Calculated properties

With HSE, we obtain for a complex of Si at the Hf position and Al at the Zr position in ordered Hf₀.₅Zr₀.₅O₂ [Pc, no. 7] (polar orthorhombic phase, Hf and Zr in alternate (001) planes, charge 0, spin 1/2, about C1 symmetry, nucleus: Hf with 7 O at 2.00 to 2.74 Å, 2.74 Å from the atom with the most spin) (remark: a lower, rearranged state exists; the isotropic part lacks core polarization) a principal ¹⁷⁷Hf hyperfine value (smallest in size) of -4.58 MHz, a principal ¹⁷⁷Hf hyperfine value (middle in size) of -4.99 MHz and a principal ¹⁷⁷Hf hyperfine value (largest in size) of -5.14 MHz.

With HSE, we obtain for a complex of Ti at the Hf position and Al at the Si position in hafnon (HfSiO₄) (charge +1, spin 1, about C1 symmetry, nucleus: Hf with 8 O at 2.05 to 2.29 Å, 2.2 Å from the atom with the most spin) (remark: hardly checked against measurements for such a metal; the isotropic part lacks core polarization) a principal ¹⁷⁷Hf hyperfine value (smallest in size) of -6.56 MHz, a principal ¹⁷⁷Hf hyperfine value (middle in size) of -6.76 MHz and a principal ¹⁷⁷Hf hyperfine value (largest in size) of -7.83 MHz.

Calculations on In at the Hf position in ferroelectric orthorhombic HfO₂ (charge -2, spin 1/2, about C1 symmetry, nucleus: Hf with 7 O at 2.03 to 2.29 Å, 3.67 Å from the atom with the most spin) with HSE (remark: this charge is never the stable one; the electron may be partly the host's own; the isotropic part lacks core polarization) yield a principal ¹⁷⁷Hf hyperfine value (smallest in size) of 6.30 MHz, a principal ¹⁷⁷Hf hyperfine value (middle in size) of 6.94 MHz and a principal ¹⁷⁷Hf hyperfine value (largest in size) of 7.55 MHz.

Calculations on Hf at the Ga position in ZB GaAs (charge 0, spin 1/2, about D2 symmetry, nucleus: Hf with 4 As at 2.58 to 2.59 Å, part of the defect and with the most spin) with HSE (remark: hardly checked against measurements for such a metal; the orbital term is left out, and may be large; the isotropic part lacks core polarization) yield a principal ¹⁷⁷Hf hyperfine value (smallest in size) of -4.87 MHz, a principal ¹⁷⁷Hf hyperfine value (middle in size) of 14.2 MHz and a principal ¹⁷⁷Hf hyperfine value (largest in size) of -23.1 MHz.